Simulation summary

- amorphous Si₃N₄ with surface densities of 4.3 NH₂ and 4.3 NH per nm², reaction N-H* + Ru(EtCp)2 → N-Ru(EtCp)* + EtCpH (Ru(EtCp)2 = bis(ethylcyclopentadienyl)ruthenium) at a full inhibitor layer of trichloro(propyl)silane (bound by Si(nPr)Cl3 + H* → SiC3H7Cl2* + HCl; 2.6 per nm²), less one molecule per cell,, 10 Pa gas pressure, 1.16 nm² cell: transition-state theory on HSE06-D3(BJ)//r2SCAN+rVV10 (remark: not checked against measurements; its edge-sharing tetrahedra may be unusually reactive; one patch of a glass that a learned potential made; the slab has a lower form; with estimated vibrations) log10 of the net rate per site in s⁻¹ at 150 °C, for this reaction in the absence of competing ones -37.3, log10 of the net rate per site in s⁻¹ at 250 °C, for this reaction in the absence of competing ones -30.4, log10 of the net rate per site in s⁻¹ at 350 °C, for this reaction in the absence of competing ones -25.7